Simulation summary

- Zn3FeTi8 (space group P4/mmm, #123): r2SCAN magnetization M 0.00 μB/atom
- NaGd(NH2)4 (space group C2/c): r2SCAN paramagnetic Curie–Weiss temperature -4.7 K
- PtBiSr2O6 (space group C2/m, #12): r2SCAN hole eff. mass (c direction) 1.5 mₑ, mh* along b 2.0 mₑ, hole effective mass perpendicular to the bc plane 25 mₑ
- SnRhBa (space group C2/m, #12): r2SCAN ΔEf -0.67 eV per atom